First-principles data

- MgZn2Cd3O6 (space group P3m1): PBE+D4 (remark: doubtful: it includes the strain energy of another functional's geometry) E_mix (ref. MgZn5O6 and MgCd5O6, both P3m1) 28.43 meV atom⁻¹